First-principles data

With PBEsol on r2SCAN geometries, we obtain for solute Zn atoms in hafnium boride HfB2 (P6/mmm) (rich limits from the elemental reference phases or the onset of spontaneous vacancy formation, neglecting secondary compound phases) (remark: not checked against measurements; may not be converged with the cell's size; this route is in doubt) an equilibrium activation energy of diffusion as an interstitial, from its most stable site (Hf-rich) of 10.31 eV and an equilibrium activation energy of diffusion as an interstitial, from its most stable site (B-rich) of 10.32 eV.
Calculations on solute Cd atoms in tantalum nitride TaN (P-62m) (rich limits from the elemental reference phases or the onset of spontaneous vacancy formation, neglecting secondary compound phases) with RPBE on r2SCAN geometries (remark: not checked against measurements; may not be converged with the cell's size; this route is in doubt) yield an equilibrium activation energy of diffusion as an interstitial, from its most stable site (Ta-rich) of 9.58 eV and an equilibrium activation energy of diffusion as an interstitial, from its most stable site (N-rich) of 11.54 eV.
With optB86b-vdW on r2SCAN geometries, we obtain for solute Li atoms in titanium carbide TiC (Fm-3m) (rich limits from the elemental reference phases or the onset of spontaneous vacancy formation, neglecting secondary compound phases) (remark: not checked against measurements) an equilibrium activation energy of diffusion as an interstitial, from its most stable site (Ti-rich) of 1.53 eV and an equilibrium activation energy of diffusion as an interstitial, from its most stable site (C-rich) of 1.53 eV.
With RPBE on r2SCAN geometries, we obtain for solute Fe atoms in Ti (P6_3/mmc) (remark: the same calculation in r2SCAN missed its lab check) an equilibrium activation energy of diffusion as an interstitial, from its most stable site of 0.87 eV.
Calculations on solute Zn atoms in tungsten carbide WC (P-6m2) (rich limits from the elemental reference phases or the onset of spontaneous vacancy formation, neglecting secondary compound phases) with PBEsol on r2SCAN geometries (remark: not checked against measurements) yield an equilibrium activation energy of diffusion as an interstitial, from its most stable site (W-rich) of 5.29 eV and an equilibrium activation energy of diffusion as an interstitial, from its most stable site (C-rich) of 5.78 eV.
Calculations on solute Os atoms in tantalum nitride Ta2N (P-31m) (rich limits from the elemental reference phases or the onset of spontaneous vacancy formation, neglecting secondary compound phases) with optB86b-vdW on r2SCAN geometries (remark: not checked against measurements) yield an equilibrium activation energy of diffusion as an interstitial, from its most stable site (Ta-rich) of 5.41 eV and an equilibrium activation energy of diffusion as an interstitial, from its most stable site (N-rich) of 6.96 eV.
With DFT-r2SCAN, we obtain for solute Mo atoms in rhodium silicide RhSi (Pnma) (rich limits from the elemental reference phases or the onset of spontaneous vacancy formation, neglecting secondary compound phases) (remark: not checked against measurements) an equilibrium activation energy of diffusion as an interstitial, from its most stable site (Rh-rich) of 3.23 eV and an equilibrium activation energy of diffusion as an interstitial, from its most stable site (Si-rich) of 4.83 eV.
With optB86b-vdW on r2SCAN geometries, we obtain for dissolved Al in TiSi2 (Cmcm) (rich limits set by the pure elements or spontaneous vacancies, ignoring other compounds) (remark: not checked against measurements) an equilibrium activation energy of diffusion as an interstitial, from its most stable site (Ti-rich) of 6.15 eV and an equilibrium activation energy of diffusion as an interstitial, from its most stable site (Si-rich) of 5.30 eV.
Calculations on solute In atoms in vanadium nitride V2N (P-31m) (rich limits from the elemental reference phases or the onset of spontaneous vacancy formation, neglecting secondary compound phases) with PBEsol on r2SCAN geometries (remark: not checked against measurements) yield an equilibrium activation energy of diffusion as an interstitial, from its most stable site (V-rich) of 5.48 eV and an equilibrium activation energy of diffusion as an interstitial, from its most stable site (N-rich) of 7.16 eV.
With PBEsol on r2SCAN geometries, we obtain for solute Mg atoms in tungsten carbide W2C (P-31m) (rich limits from the elemental reference phases or the onset of spontaneous vacancy formation, neglecting secondary compound phases) (remark: not checked against measurements) an equilibrium activation energy of diffusion as an interstitial, from its most stable site (W-rich) of 6.59 eV and an equilibrium activation energy of diffusion as an interstitial, from its most stable site (C-rich) of 6.69 eV.